Simulation summary

We ran SCAN on CoHfNiSi3 (R3m) (under biaxial strain of +1.5% in the (0001) plane, other dimensions fixed) and found that its D(E) averaged from about 0.2 eV below to about 0.2 eV above EF is 0.333 states/eV per atom.

When CdCeZn (P63/mmc) is calculated with PBEsol, the calculated band gap Eg is 0.0 eV.

When TlSe-type In0.5Ga0.5Te is calculated with HSE06, the calculated Eg^dir is 0.235 eV.

When HfZr2CoNi2Al3 (Amm2) (-2% biaxial strain in the (001) plane) is calculated with r²SCAN, the D(E) averaged from about 0.2 eV below to about 0.2 eV above EF is 0.590 states/eV per atom, the E_strain is 9.074 meV per atom and the average in-plane stress (tensile positive) is -4.797 GPa.

When AgCd2GaO4 (Fmm2) is calculated with SCAN+rVV10, the reflectance (589 nm) is 13.64 %, the n at 589 nm is 2.049, the k at 589 nm is 0.440, the n at 193 nm is 1.925 and the k at 193 nm is 0.599.

When LaOTe (Cmce) is calculated with r²SCAN, the ΔHf is -2.6 eV/atom.

We ran r²SCAN on Ta4V5 (I4/mmm) and found that its crystallographic density Dx is 11.68 g/cc, its mean distance to the closest neighbouring atom is 2.637 Å, its lattice constant a is 9.448 Å, its c-axis lattice parameter is 3.117 Å and its average of the 8 shortest interatomic distances from the V site is 2.685 Å.

We ran LAK on Cu3Mg4Pd (P4/mmm) (remark: doubtful: it includes the strain energy of another functional's geometry) and found that its ΔHf is -0.2 eV/atom.

When WAl8 (I4/mmm) (+2% biaxial strain in the (001) plane, other dimensions held) is calculated with PET-OMat-S (machine-learned potential), the E_strain is 7.723 meV per atom and the average in-plane stress (tensile positive) is 3.660 GPa.

We ran r²SCAN on Al3PdY3Zn2 (P-62m) and found that its D(E) averaged from about 0.2 eV below to about 0.2 eV above EF is 0.602 states/eV per atom.

We ran WC on AlV5 (C2/m) (constrained to the Cr5Al lattice) and found that its D(E) averaged from about 0.2 eV below to about 0.2 eV above EF is 1.292 states/eV per atom.

When bcc argon (Im-3m) is calculated with r2SCAN+D3(BJ), the V/N is 38 Å3/atom.